First-principles data

* PtIrGeSi (Pmn21), -1% uniaxial strain along [010]: DFT-PBEsol maximum first-shell Pt–neighbour separation r_max 3.028 angstrom, average lateral strain 0.323 %
* w-BN (P63mc): GW (G₀W₀@PBE) calculated VBM–CBM gap 6.70 eV; vs experiment: BN (hexagonal, P63/mmc): band gap 6.5 eV (approximate value)
* MgO₅Zn₄ (R3m, no. 160), ε_biax = +3% in the (0001) plane, all other strains zero: DFT-PBE average nearest-neighbour interatomic distance 2.029 angstrom, shortest Mg–X distance (X in the first shell) 2.022 angstrom, maximum first-shell Mg–neighbour separation r_max 2.035 angstrom
* Sn3SiGe4 (P3m1), +1.5% biaxial strain in the (0001) plane, other dimensions held: GFN1-xTB (tight binding) ΔE vs. the undeformed cell 5.453 meV atom⁻¹, average of the two in-plane principal stresses (tension taken as positive) 2.046 GPa
* SnGeS2Se2, sheet, +2% uniaxial strain along a shortest lattice vector: WC ΔE vs. the undeformed cell 2.828 meV atom⁻¹, 2D uniaxial stress σ (positive in tension) 1.245 N/m
* Al₃AsP₂ (P3m1, no. 156): DFT-PBEsol electron band mass 0.32 m₀
* Mg2PtPd (Fm-3m), +0.5% uniaxial strain along [111]: SevenNet-l3i5 (machine-learned potential) ΔE vs. the undeformed cell 0.139 meV atom⁻¹, σ_uniaxial (tensile > 0) 0.547 GPa
* FeMnNi₂ (Pmmm, no. 47): SevenNet-l3i5 (machine-learned potential) formation enthalpy -0.06 eV/atom